First-principles data

bare Mo(110) vs. a-HfO<sub>2</sub> (6.7 OH/nm²), initial uptake of tetrakis(dimethylamido)hafnium after the inhibitor 3-hexyne (100 Pa; a layer with a one-molecule gap in each cell wherever it stays), precursor pressure of 10 Pa / transition-state theory on optB88-vdW//r2SCAN+rVV10 (no better than guessing on published processes) (remark: r2SCAN+rVV10 missed its lab check on sticking probabilities; first steps on ideal surfaces, not a film's selectivity; one patch of a glass that a learned potential made; this approach missed its lab check on selectivity; uptake on Mo(110) is rough) / log10[uptake rate on Mo(110) / uptake rate on HfO<sub>2</sub>] at 150 °C: -6.3 / log10[uptake rate on Mo(110) / uptake rate on HfO<sub>2</sub>] at 250 °C: -7.1 / log10[uptake rate on Mo(110) / uptake rate on HfO<sub>2</sub>] at 350 °C: -7.5